* Al2SeS, two-dimensional crystal: r²SCAN electron affinity 3.87 eV
* NpI3, sheet: r²SCAN electron affinity 3.86 eV
* ScSbSe3, sheet, -0.8% biaxial strain in its plane: LAK (remark: doubtful) electron affinity 5.07 eV
* GeBiSbTe4, two-dimensional crystal, +3.6% biaxial strain in its plane: r²SCAN (remark: doubtful) electron affinity 5.38 eV
* ScAlCl6, two-dimensional crystal, +0.75% biaxial strain in its plane: SCAN electron affinity 4.09 eV
* NpSO5, two-dimensional crystal: r²SCAN electron affinity 6.43 eV
* Sb2SeS2, two-dimensional crystal, -1.5% biaxial strain in its plane: HSE06@PBE electron affinity 3.87 eV
* AmOCl, sheet: rev-vdW-DF2+U+SOC electron affinity 4.11 eV
* YTeCl, sheet, on the lattice of BiTeCl: r²SCAN (remark: doubtful) electron affinity 4.15 eV
* Na2BrI, two-dimensional crystal: r²SCAN (remark: doubtful) electron affinity 1.65 eV
* Sn3S4Se2, two-dimensional crystal, +0.75% biaxial strain in its plane: r²SCAN electron affinity 5.22 eV
* Bi2O2ClBr, two-dimensional crystal, -2% biaxial strain in its plane: GGA-PBEsol (remark: doubtful) electron affinity 4.49 eV